At the optPBE-vdW level, TiCoSi (No. 189) (remark: doubtful: the average over energy may be far from the value at the Fermi level itself, and can even change the other way) shows a density of electronic states g(E) within roughly 0.4 eV on either side of the Fermi level of 0.721 states/eV per atom.